Computed values

We ran LAK on r²SCAN geometries on an O atom (bonded to 2 In and 2 Zn; to 2 In and 1 Zn without the defect; 2.98 Å from the defect) at an O vacancy with one H 3.2 Å away (charge -1; as H on metal; the missing O was bonded to 1 In, 1 Ga and 2 Zn; the metals nearest to the vacant site are Ga at 1.5 Å, In at 1.9 Å, Zn at 2.2 Å, In at 3.0 Å and In at 3.6 Å) in amorphous In-Ga-Zn oxide (In:Ga:Zn = 2:1:2) (remark: such values missed their lab check; a learned potential made the glass; metals trap two of the electrons, and in HSE06 such forms are almost never as stable as charge +1) and found that its quadrupole coupling C_Q of ¹⁷O is -2.28 MHz.

We ran r2SCAN on an O atom (bonded to 1 Ga and 3 Zn; 2.77 Å from the defect) at an O vacancy holding two H (charge 0; as two H on metals; the missing O was bonded to 1 Ga and 3 Zn; nearest metals Zn at 1.6 Å, Ga at 2.0 Å, Zn at 2.2 Å, Zn at 2.3 Å and Ga at 3.3 Å) in amorphous oxide of Ga and Zn in the atomic ratio 1:5 (remark: such values missed their lab check; a learned potential made the glass) and found that its quadrupole coupling C_Q of ¹⁷O is 3.01 MHz and its field-gradient asymmetry η is 0.41.

We ran LAK on r²SCAN geometries on an O atom (bonded to 3 In and 1 Ga at 1.87 to 2.31 Å) in amorphous In-Ga oxide (In:Ga = 1:1) (defect-free, quenched sample 7) (remark: such values missed their lab check; a learned potential made the glass) and found that its quadrupole coupling C_Q of ¹⁷O is 1.81 MHz.

When an O atom (bonded to 2 In and 2 Zn; 3.96 Å from the defect) at interstitial H (charge -1; as H on metal; nearest metals In at 1.9 Å, In at 2.1 Å, Zn at 2.7 Å, Zn at 2.9 Å and In at 3.1 Å) in amorphous indium gallium zinc oxide with an atomic ratio of In:Ga:Zn = 5:1:6 is calculated with HSE06 on r²SCAN geometries (remark: such values missed their lab check; a learned potential made the glass; usually not the lowest form at this charge), the quadrupole coupling C_Q of ¹⁷O is 3.34 MHz.

We ran LAK on r²SCAN geometries on an O atom (bonded to 2 Ga and 1 Zn; 3.95 Å from the defect) at an O vacancy (charge 0; the missing O was bonded to 2 In and 2 Zn; nearest metals In at 1.9 Å, In at 1.9 Å, Zn at 2.2 Å, Zn at 2.3 Å and Ga at 3.4 Å) in amorphous InGaZnO$_{4}$ cooled from the melt at 3 K/ps (remark: such values missed their lab check; a learned potential made the glass) and found that its quadrupole coupling C_Q of ¹⁷O is 4.57 MHz.

When an O atom (neighbours Zn at 1.85 Å (which has 3 O), Ga at 1.87 Å (4 O), Ga at 1.91 Å (4 O); 1.99 Å from the defect) at an O vacancy (charge +2; the missing O was bonded to 1 Ga and 2 Zn; nearest metals Zn at 1.8 Å, Ga at 1.9 Å, Zn at 2.2 Å, Ga at 3.1 Å and Zn at 3.4 Å) in amorphous oxide of Ga and Zn in the atomic ratio 1:2 is calculated with HSE06 on r²SCAN geometries (remark: such values missed their lab check; a learned potential made the glass; includes a lasting rearrangement of the glass), the quadrupole coupling C_Q of ¹⁷O is 6.06 MHz and the field-gradient asymmetry η is 0.17.

When an O atom (bonded to 2 In and 2 Ga; 3.75 Å from the defect) at an O vacancy holding two H (charge +2; as one H on metal and a hydroxyl; the missing O was bonded to 2 In and 1 Ga; nearest metals Ga at 1.9 Å, In at 2.7 Å, Ga at 3.0 Å, Ga at 3.2 Å and In at 3.4 Å) in amorphous oxide of In and Ga in the atomic ratio 1:2 is calculated with LAK on r²SCAN geometries (remark: such values missed their lab check; a learned potential made the glass), the quadrupole coupling C_Q of ¹⁷O is 3.18 MHz.

We ran LAK on r²SCAN geometries on an O atom (bonded to 1 In and 2 Ga; 3.00 Å from the defect) at an O vacancy (charge 0; the missing O was bonded to 1 In and 2 Ga; nearest metals Ga at 1.5 Å, Ga at 1.6 Å, In at 2.3 Å, Zn at 2.9 Å and Zn at 2.9 Å) in amorphous indium gallium zinc oxide with an atomic ratio of In:Ga:Zn = 1:2:1 (remark: such values missed their lab check; a learned potential made the glass) and found that its quadrupole coupling C_Q of ¹⁷O is 5.22 MHz.

We ran HSE06 on r²SCAN geometries on an O atom (bonded to 2 In and 1 Ga; 3.84 Å from the defect) at an O vacancy with one H 3.6 Å away (charge -1; as H on metal; the missing O was bonded to 2 In, 1 Ga and 1 Zn; the metals nearest to the vacant site are Zn at 1.8 Å, In at 1.8 Å, Zn at 2.5 Å, In at 2.7 Å and In at 3.5 Å) in amorphous indium gallium zinc oxide with an atomic ratio of In:Ga:Zn = 4:1:1 (remark: such values missed their lab check; a learned potential made the glass; it may ionize in a larger cell; metals trap two of the electrons, and in HSE06 such forms are almost never as stable as charge +1) and found that its quadrupole coupling C_Q of ¹⁷O is 5.09 MHz.

We ran LAK on r²SCAN geometries on an O atom (bonded to 4 In at 2.10 to 2.35 Å) in amorphous oxide of In and Zn in the atomic ratio 5:1 (quenched structure 6, no defects) (remark: such values missed their lab check; a learned potential made the glass) and found that its quadrupole coupling C_Q of ¹⁷O is 1.49 MHz.

We ran LAK on r²SCAN geometries on an O atom (bonded to 3 Ga at 1.81 to 2.25 Å) in glassy Ga$_{2}$O$_{3}$ (quenched structure 8, no defects) (remark: such values missed their lab check; a learned potential made the glass) and found that its quadrupole coupling C_Q of ¹⁷O is 5.24 MHz.

When an O atom (bonded to 4 In; 2.56 Å from the defect) at an O vacancy holding two H (charge +2; as one H on metal and a hydroxyl; the missing O was bonded to 4 In; nearest metals In at 1.9 Å, In at 2.0 Å, In at 2.4 Å, In at 2.6 Å and In at 3.3 Å) in amorphous oxide of In and Zn in the atomic ratio 2:1 is calculated with r2SCAN (remark: such values missed their lab check; a learned potential made the glass; includes a lasting rearrangement of the glass), the quadrupole coupling C_Q of ¹⁷O is 1.78 MHz and the field-gradient asymmetry η is 0.33.

When an O atom (bonded to 2 Ga; 3.75 Å from the defect) at an O vacancy (charge 0; the missing O was bonded to 2 Ga and 1 Zn; nearest metals Ga at 1.4 Å, Ga at 1.7 Å, Zn at 2.3 Å, Ga at 3.1 Å and Ga at 3.1 Å) in amorphous oxide of Ga and Zn in the atomic ratio 2:1 is calculated with HSE06 on r²SCAN geometries (remark: such values missed their lab check; a learned potential made the glass), the quadrupole coupling C_Q of ¹⁷O is -5.78 MHz.

We ran HSE06 on r²SCAN geometries on an O atom (bonded to 4 In; 3.20 Å from the defect) at an O vacancy with one H 2.8 Å away (charge -1; as H on metal; the missing O was bonded to 4 In; the metals nearest to the vacant site are In at 1.8 Å, In at 2.1 Å, In at 2.1 Å, In at 2.6 Å and In at 3.7 Å) in glassy In$_{2}$O$_{3}$ (remark: such values missed their lab check; a learned potential made the glass; it may ionize in a larger cell; metals trap two of the electrons, and in HSE06 such forms are almost never as stable as charge +1) and found that its quadrupole coupling C_Q of ¹⁷O is -2.16 MHz.

When an O atom (bonded to 2 Ga and 1 Zn; 2.88 Å from the defect) at an O vacancy holding one H (charge -1; as H on metal; the missing O was bonded to 1 In, 1 Ga and 2 Zn; nearest metals Zn at 1.6 Å, Zn at 1.8 Å, Ga at 2.2 Å, In at 2.3 Å and Zn at 2.6 Å) in amorphous indium gallium zinc oxide with an atomic ratio of In:Ga:Zn = 1:3:6 is calculated with LAK on r²SCAN geometries (remark: such values missed their lab check; a learned potential made the glass; it may ionize in a larger cell; metals trap two of the electrons, and in HSE06 such forms are almost never as stable as charge +1), the quadrupole coupling C_Q of ¹⁷O is 4.48 MHz.

We ran LAK on r²SCAN geometries on an O atom (bonded to 2 In and 1 Ga at 1.91 to 2.28 Å) in amorphous indium gallium zinc oxide with an atomic ratio of In:Ga:Zn = 3:1:1 (quenched structure 7, no defects) (remark: such values missed their lab check; a learned potential made the glass) and found that its quadrupole coupling C_Q of ¹⁷O is 4.60 MHz.

When an O atom (bonded to 2 In and 1 Zn; 3.15 Å from the defect) at an O vacancy holding two H (charge 0; as two H on metals; the missing O was bonded to 1 In and 2 Ga; nearest metals Ga at 2.1 Å, In at 2.1 Å, Ga at 2.4 Å, Ga at 3.2 Å and In at 3.7 Å) in amorphous indium gallium zinc oxide with an atomic ratio of In:Ga:Zn = 3:2:1 is calculated with HSE06 on r²SCAN geometries (remark: such values missed their lab check; a learned potential made the glass), the quadrupole coupling C_Q of ¹⁷O is 5.25 MHz.

When an O atom (bonded to 3 Ga; to 2 Ga and 1 Zn without the defect; 2.64 Å from the defect) at an O vacancy holding one H (charge -1; as H on metal; the missing O was bonded to 3 Ga and 1 Zn; nearest metals Ga at 1.6 Å, Ga at 1.7 Å, Ga at 2.3 Å, Zn at 2.6 Å and Ga at 3.4 Å) in amorphous oxide of Ga and Zn in the atomic ratio 5:1 is calculated with r2SCAN (remark: such values missed their lab check; a learned potential made the glass; metals trap two of the electrons), the quadrupole coupling C_Q of ¹⁷O is 5.49 MHz and the field-gradient asymmetry η is 0.33.

We ran HSE06 on r²SCAN geometries on an O atom (bonded to 3 Ga; 2.81 Å from the defect) at an O vacancy holding two H (charge 0; as two H on metals; the missing O was bonded to 1 Ga and 3 Zn; nearest metals Zn at 1.7 Å, Zn at 2.0 Å, Ga at 2.3 Å, Zn at 2.9 Å and Ga at 3.2 Å) in amorphous indium gallium zinc oxide with an atomic ratio of In:Ga:Zn = 1:3:2 (remark: such values missed their lab check; a learned potential made the glass; the sign means little, as η is near 1) and found that its quadrupole coupling C_Q of ¹⁷O is -3.82 MHz.

When an O atom (bonded to 3 In; to 4 In without the defect; 3.29 Å from the defect) at interstitial H (charge -1; as H on metal; nearest metals Ga at 1.6 Å, In at 2.4 Å, In at 3.1 Å, In at 3.3 Å and Ga at 3.6 Å) in amorphous In-Ga oxide (In:Ga = 3:1) is calculated with r2SCAN (remark: such values missed their lab check; a learned potential made the glass; usually not the lowest form at this charge; includes a lasting rearrangement of the glass), the quadrupole coupling C_Q of ¹⁷O is 1.83 MHz and the field-gradient asymmetry η is 0.70.

We ran HSE06 on r²SCAN geometries on an O atom (bonded to 3 In and 1 Zn; 2.62 Å from the defect) at an O vacancy (charge 0; the missing O was bonded to 3 In and 1 Ga; nearest metals In at 1.7 Å, In at 2.3 Å, Ga at 2.5 Å, Ga at 2.8 Å and In at 2.8 Å) in amorphous indium gallium zinc oxide with an atomic ratio of In:Ga:Zn = 2:3:1 (remark: such values missed their lab check; a learned potential made the glass) and found that its quadrupole coupling C_Q of ¹⁷O is -2.90 MHz.

When an O atom (bonded to 1 In, 1 Ga and 2 Zn; 3.74 Å from the defect) at interstitial H (charge +1; as a hydroxyl; nearest metals Ga at 2.3 Å, Ga at 2.6 Å, In at 2.7 Å, Zn at 3.0 Å and Ga at 3.2 Å) in amorphous indium gallium zinc oxide with an atomic ratio of In:Ga:Zn = 1:4:1 is calculated with r2SCAN (remark: such values missed their lab check; a learned potential made the glass), the quadrupole coupling C_Q of ¹⁷O is -2.13 MHz and the field-gradient asymmetry η is 0.62.

When an O atom (bonded to 4 In; 2.47 Å from the defect) at interstitial H (charge +1; as a hydroxyl; nearest metals Zn at 2.2 Å, In at 2.6 Å, In at 2.7 Å, In at 2.7 Å and In at 2.9 Å) in amorphous oxide of In and Zn in the atomic ratio 1:1 is calculated with LAK on r²SCAN geometries (remark: such values missed their lab check; a learned potential made the glass), the quadrupole coupling C_Q of ¹⁷O is -1.24 MHz.

We ran r²SCAN with semicore states on an O atom (bonded to 2 In and 1 Ga at 1.92 to 2.13 Å) in amorphous indium gallium zinc oxide with an atomic ratio of In:Ga:Zn = 10:1:1 (quenched structure 6, no defects) (remark: such values missed their lab check; a learned potential made the glass; the sign means little, as η is near 1) and found that its quadrupole coupling C_Q of ¹⁷O is 4.33 MHz.